DFT results

When Hg substituting for In in AgCuInGaSe4 (I-4) (1 in 4) is calculated with r2SCAN meta-GGA, the lattice constant a is 5.881 Å, the lattice constant c is 11.43 Å, the mean distance from the doped site to its 4 nearest neighbours is 2.665 Å and the change in volume per atom is -0.057 %.
We ran HSE06 hybrid DFT on a neutral Al antisite on the P site (Al_P) in Zr6Al2P (No. 157) (54-atom cell, from the pure elements) (remark: doubtful: it includes the strain energy of another functional's geometry) and found that its defect formation energy is 3.54 eV.
When orthorhombic ZnGeN2 (Pna21) is calculated with HISS, the theoretical widest gap near the Fermi level is 4.081 eV and the theoretical gap between filled and empty levels is 4.081 eV. Experimentally, ZnGeN2 (Pna21) has a band gap of 3.4 eV (direct).
When a Pt substitutional on Ti (Pt_Ti) (site 2 of 2) in Ti3NiS6 (No. 148) (8.33% Pt) is calculated with r2SCAN meta-GGA, the density of states within about 0.4 eV of the Fermi level is 0.490 states/eV per atom.
When a neutral missing Au atom (v_Au) in K3AuSn4 (No. 59) (32-atom cell, from the pure elements) is calculated with HSE06 hybrid DFT (remark: doubtful: it includes the strain energy of another functional's geometry), the defect formation energy is 1.50 eV.
We ran r2SCAN+SOC on a neutral Au-on-Pt antisite in PtAu (P63/mmc) (48-atom cell) and found that its density of states within about 0.4 eV of the Fermi level is 0.584 states/eV per atom.
When Nb8Al (No. 69) is calculated with r2SCAN meta-GGA, the density of states within about 0.4 eV of the Fermi level is 1.016 states/eV per atom.
We ran HSE06 hybrid DFT on the (010) surface of ordered GaP0.6As0.4 (No. 8) (5.9 Å film) and found that its electron affinity is 4.71 eV.